Simulation summary

4H-Au by EAM (force field) => lowest optical phonon at the zone centre (negative if imaginary) 34.07 cm⁻¹
hcp Cu (space group P63/mmc), +3% uniaxial strain along [11-20] by EAM (force field) => lowest optical phonon at the zone centre (negative if imaginary) 99.66 cm⁻¹